Computed values

Calculations on the initial uptake of triethylaluminium after the inhibitor aniline (100 Pa; a layer with a one-molecule gap in each cell wherever it stays) on bare Mo(110) surface relative to amorphous SiO$_2$ with 4.1 OH nm⁻² (precursor at 10 Pa) with transition-state theory on r²SCAN+rVV10 (no better than guessing on published processes) (remark: this method missed its lab check on sticking probabilities; first steps on ideal surfaces, not a film's selectivity; one patch of a glass that a learned potential made; the limits are for a further step that takes 1 s or no time; the slab has a lower form; this approach missed its lab check on selectivity; uptake on Mo(110) may be too high) yield a lower limit of log10 of the uptake rate on Mo(110) over that on SiO2 (350 °C) of -1.5 and a upper limit of log10 of the uptake rate on Mo(110) over that on SiO2 (350 °C) of 0.0.